First-principles data

When monoclinic (P21/c) HfO2 where V occupies 12.5% of the cation sites and N occupies 6.25% of the anion sites (stress-free, one quasi-random Hf28V4O60N4 cell) is calculated with r²SCAN+rVV10, the average Z*_Born(V) is 4.68 e, the average Z*_Born(Hf) is 5.24 e, the average Z*_Born(O) is -2.61 e and the average Z*_Born(N) is -2.28 e.